First-principles data

DFT-r2SCAN gives Mg9Pd11Ga4 (space group Cmmm) a nearest neighbours (Pd–Ga) of 2.54 Å, a nearest neighbours (Mg–Pd) of 2.71 Å and a nearest neighbours (Mg–Ga) of 2.79 Å.

r²SCAN+rVV10 gives TiSnTe6 (space group C2/m, #12) a nearest neighbours (Ti–Sn) of 2.81 Å, a nearest neighbours (Te–Te) of 2.83 Å, a nearest neighbours (Ti–Te) of 2.83 Å and a nearest neighbours (Sn–Te) of 2.87 Å.

r²SCAN shifted to the HSE06 gap predicts that strontium gallate (space group P2_1, #4) has a refractive index at long wavelengths of 1.74, an electronic permittivity of 3.01, a refractive index at 589 nm of 1.76, a birefringence at long wavelengths of 0.028, a birefringence at 589 nm of 0.029 and a Abbe number of 42.

r²SCAN+rVV10 predicts that BaCa3S4 (space group P4/mmm, #123) has a shear modulus of 35.8 GPa, a Young's modulus of 88.7 GPa, a Poisson ratio of 0.24, a density of 3.12 g/cm³, a hydrostatic bulk modulus of 56.3 GPa and a universal anisotropy index of 0.54.

Measurements on CsBrO3 (R3m) find a formation enthalpy of -0.779 eV/atom (298 K). DFT-r2SCAN predicts that cesium bromate (space group R3m, #160) has an energy of formation of -0.69 eV/atom.

DFT-r2SCAN predicts that Y3ZnSi3 (space group Imm2) has a field gradient Vzz (Zn) of 1.81 ×10²¹ V/m², a field gradient's asymmetry (Zn) of 0.16, a quadrupole coupling size (Zn) of 5.33 MHz and a highest NQR line (Zn) of 1.59 MHz.

r²SCAN+U gives Sr3CrV2O9 (space group P-3m1, #164) an absorption of a small sphere in water (400 to 700 nm) of 7.6 μm²/μm³ and an absorption of a small sphere in water (700 to 1350 nm) of 2.3 μm²/μm³.

DFT-r2SCAN predicts that KSb3O5 (space group P2_1/c, #14) has a mean Bader charge (K) of 0.87 e, a mean Bader charge (Sb) of 1.89 e and a mean Bader charge (O) of -1.31 e.

r²SCAN+U+rVV10 predicts that CrVI4 (space group P-1) has a field gradient Vzz (Cr) of -6.65 ×10²¹ V/m², a field gradient's asymmetry (Cr) of 0.45, a quadrupole coupling size (Cr) of 24.1 MHz, a highest NQR line (Cr) of 12.5 MHz, a field gradient Vzz (V) of 1.03 ×10²¹ V/m² and a field gradient's asymmetry (V) of 0.67.

r²SCAN+U gives KCoPO4·H2O (space group Pc, #7) a quadrupole coupling size (Co) of 92.8 MHz, a highest NQR line (Co) of 18.9 MHz, a field gradient Vzz (P) of -2.71 ×10²¹ V/m² and a field gradient's asymmetry (P) of 0.56.

r²SCAN+U gives Cu2InF6 (space group Pnnm) an electrons per atom (filled shells, Cu 3d) of 9.5, a band centre from the valence band top (filled shells, Cu 3d) of -2.90 eV, an electrons per atom (filled shells, In 5s) of 0.4, a band centre from the valence band top (filled shells, In 5s) of -8.31 eV, an electrons per atom (filled shells, In 5p) of 0.5 and a band centre from the valence band top (filled shells, In 5p) of -6.79 eV.

r²SCAN+U gives Sr2PuCl8 (space group C2/m, #12) an electrons per atom (filled shells, Pu 6d) of 2.2, an electrons per atom (filled shells, Pu 5f) of 4.8, a band centre from the valence band top (filled shells, Pu 5f) of -1.80 eV, an electrons per atom (filled shells, Cl 3p) of 5.5 and a band centre from the valence band top (filled shells, Cl 3p) of -1.37 eV.